{"compound": "clean (001) surface of C54-TiSi2", "system": "H2O adsorbed on a full inhibitor layer of acetylacetone (enol) (bound by Hacac → C5H7O2* + H*; 2.6 per nm²), 1.57 nm² cell", "method": "RPBE//r2SCAN+rVV10", "remark": "r2SCAN+rVV10 missed its lab check on layers' densities and losses; includes a rearrangement of the surface; the slab has a lower form", "molecular adsorption energy (negative if bound) [eV]": -0.06}